1. Si(110) surface with each topmost Si atom bonded to one H atom, etch step (*Si)(*SiH)2SiH + H2(g) → (*Si)(*SiH)SiH2 + *SiH2 (H2 breaking the Si-Si chain bond), 1.25 nm² cell: HSE06-D3(BJ)//r2SCAN+rVV10 with a CCSD(T) cluster correction (remark: r2SCAN+rVV10 missed its lab check on barriers) E_act (adsorbed reactants → TS) 3.20 eV, ΔE‡ measured from the separated reactants 3.16 eV, ΔE‡_rev 2.41 eV
2. 2H-AlN, P_N, charge +3, spin 1/2, about C1 symmetry, nucleus: Al with 4 N at 1.87 to 1.91 Å, 4.97 Å from the atom with the most spin: r2SCAN on HSE06 geometries (remark: a lower, rearranged state exists; the isotropic part lacks core polarization) ²⁷Al Fermi contact coupling A_iso 8.96 MHz, ²⁷Al dipolar hyperfine coupling b (A_∥ = a_iso + 2b) 2.05 MHz